{"compound": "Ca-La-Ir-Zn compound CaLaIrZn", "space_group": "Amm2", "method": "hybrid DFT (HSE06)", "density of states within about 0.2 eV of the Fermi level [states/eV per atom]": 0.521, "mean Fermi velocity [10⁵ m/s]": 4.136, "shear modulus (Hill average) [GPa]": 25.13, "Young's modulus (Hill average) [GPa]": 65.82, "Poisson's ratio (Hill average)": 0.310, "longitudinal speed of sound in a polycrystal [km/s]": 3.540}